Computed values

| formula | space group | case | functional | remark | energy of formation [eV] |
|---|---|---|---|---|---|
| Ba4SeTe3 | Pmmm | neutral Ba vacancy (site 3 of 3), 32-atom cell, from the pure elements | PET-OMat-S (machine-learned potential) | - | 5.58 |
| TlIn4I5 | Immm | neutral In interstitial, 30-atom cell, from the pure elements | r²SCAN | doubtful: the cells may differ in a second way, such as a distortion that only some of them made, so their differences needn't come from the stated change | 1.14 |
| CaLaAuCu | F-43m | neutral La-on-Au antisite, 32-atom cell, from the pure elements | PBEsol | - | 2.83 |
| Zr₅NbC₆ | No. 12 | neutral B in an interstitial position (Bᵢ), pure-element reservoirs, 36-atom supercell | rev-vdW-DF2 | doubtful: it includes the strain energy of another functional's geometry | 2.27 |
| ScNiZn₃ | No. 221 | neutral native Zn interstitial (Znᵢ), pure-element reservoirs, 30-atom supercell | SCAN | doubtful: it includes the strain energy of another functional's geometry | 1.05 |
| Sc₂InAl₃N₆ | No. 164 | neutral Sc on the Al site (ScAl) (site 2 of 2), pure-element reservoirs, 48-atom supercell | LDA | doubtful: it includes the strain energy of another functional's geometry | -1.26 |
| BaAg₆P₂ | No. 123 | neutral vacant P site (VP), pure-element reservoirs, 36-atom supercell | r²SCAN | - | 0.83 |
| ordered Sn₀.₂Ge₀.₆Si₀.₂ | No. 8 | neutral vacant Ge site (VGe) (next to 3 Si and 1 Sn), pure-element reservoirs, 30-atom supercell | vdW-DF3-opt2 | doubtful: it includes the strain energy of another functional's geometry | 1.03 |
| Ta₂Ru | No. 63 | neutral vacant Ta site (VTa) (next to 6 Ru and 8 Ta), Ru-rich environment, 36 atoms per supercell | r²SCAN | - | 1.56 |
| Y₂Pt₂Bi | No. 127 | neutral Pt on the Y site (PtY), pure-element reservoirs, 30-atom supercell | r2SCAN+SOC | doubtful: it includes the strain energy of another functional's geometry | 3.11 |
| GaAl₄P₄Sb | No. 8 | neutral vacant P site (VP) (site 2 of 4), pure-element reservoirs, 30-atom supercell | PBEsol+D3 | doubtful: it includes the strain energy of another functional's geometry | 3.54 |
| Y6BS5 | C2/m | neutral S vacancy (site 1 of 3), 36-atom cell, from the pure elements | r2SCAN+SOC | doubtful: it includes the strain energy of another functional's geometry | 4.84 |
| Sc₆Rh₅Ge | No. 71 | neutral vacant Rh site (VRh) (site 3 of 3), pure-element reservoirs, 24-atom supercell | r²SCAN | - | 2.07 |
| ordered In₀.₇₅Al₀.₂₅N | No. 6 | neutral vacant In site (VIn) (site 6 of 6), pure-element reservoirs, 32-atom supercell | MACE-MPA-0 (machine-learned potential) | - | 5.14 |
| Mo₄S₃Se₃Te₂ | No. 8 | neutral vacant S site (VS) (site 3 of 3), pure-element reservoirs, 24-atom supercell | HSE06+D3(BJ) | doubtful: it includes the strain energy of another functional's geometry | 4.10 |
| Sc2ZnO4 | R3m | neutral Zn-on-Sc antisite (4-fold site), 28-atom cell, from the pure elements | r²SCAN | - | 6.93 |
| In₅AlAs₆ | No. 146 | neutral vacant As site (VAs) (site 3 of 4), pure-element reservoirs, 48-atom supercell | r²SCAN | doubtful | 2.70 |
| Cs₂AuBr₇ | No. 139 | neutral vacant Br site (VBr) (next to 1 Br), pure-element reservoirs, 30-atom supercell | LDA | doubtful: it includes the strain energy of another functional's geometry | 2.19 |
| Sr₂Zn₄Ga₃Ge | No. 21 | neutral Ge on the Ga site (GeGa) (4-fold site), pure-element reservoirs, 30-atom supercell | PBEsol | - | -0.01 |
| La₃N₂S | No. 164 | neutral vacant S site (VS), pure-element reservoirs, 24-atom supercell | r2SCAN+SOC | - | 5.11 |
| MnRuNiAl | No. 216 | neutral Ni on the Mn site (NiMn), pure-element reservoirs, 32-atom supercell | r2SCAN+rVV10 | - | 0.78 |
| AuCoS2 | P2/c | neutral Au-on-S antisite, 32-atom cell, from the pure elements | PBEsol | - | 1.85 |
| TiPdNiGa | No. 216 | neutral vacant Ga site (VGa), pure-element reservoirs, 32-atom supercell | r²SCAN | - | 2.44 |
| TaFeCo₄ | No. 216 | neutral Fe on the Co site (FeCo), pure-element reservoirs, 24-atom supercell | PET-OMat-S (machine-learned potential) | - | -0.03 |